hydroxylated (1̄11) face of monoclinic-phase HfO₂ bearing 2.3 terminal and 2.3 bridging OH groups per square nanometer, surface Hf atom (bonded to 6 O, and to P of the adsorbate; 1.8 Å below the adsorbate-free surface's top heavy atom) beside intact adsorbed PH3, coverage 0.76 per nm² | r2SCAN ΔSCF on r2SCAN+rVV10 geometries (remark: its lab check passed, but had no case like this; less sure for a transition metal in a compound) | ΔBE(Hf 4f7/2) vs. the substrate peak 0.09 eV | Hf 4f7/2 core-level shift excluding final-state screening, relative to the same line of the substrate 0.07 eV | Hf 4f7/2 core-level shift from the substrate line (final-state part only) 0.02 eV
S at the symmetric Σ11 (113)[11̄0] tilt GB in face-centered cubic Ir, substituting for Ir, 8.16 solute atoms per nm² | DFT (r2SCAN) | closest S-Ir approach 2.28 Å | shortest S–S interatomic distance 2.72 Å | Bader charge qB of the S impurity -0.23 e | normal expansion relative to the clean grain boundary 0.11 Å
adsorbed SiH₄ on bare Pd(111), coverage 0.95 per nm², reacted: split into SiH (on Pd) and 3 × H (on Pd), 3 Si-H bonds opened | r2SCAN+rVV10 | shortest Si-Pd bond length between adsorbate and surface 2.22 Å | shortest H-Pd bond length between adsorbate and surface 1.76 Å
single silver solute atom on a substitutional site 1.5 Å below the (100) surface of tungsten | BEEF-vdW on rescaled rev-vdW-DF2 geometries (remark: the same calculation in rev-vdW-DF2 missed its lab check on pure metals) | ΔE_sub (Ag from Ag(s), W to W(s)) 2.01 eV | segregation energy relative to the equivalent site 4.6 Å below the surface (negative if this site is favored) -0.76 eV